Calculated properties

M05-2X predicts that scandium disilicate (Sc<sub>2</sub>Si<sub>2</sub>O<sub>7</sub>) [P2<sub>1</sub>/c] has a calculated band gap of 10.27 eV.
mTASK predicts that γ-palladium(II) chloride [P2<sub>1</sub>/c] has a calculated band gap of 1.14 eV.
HSE gives a film with its surfaces parallel to the (111) planes of La<sub>6</sub>In<sub>2</sub>N (thickness ≈ 12 Å, indices referred to the ordered cell) a calculated band gap of 0.00 eV.
r2SCAN+rVV10 predicts that CrMoCN [P3m1] has a calculated band gap of 0.00 eV.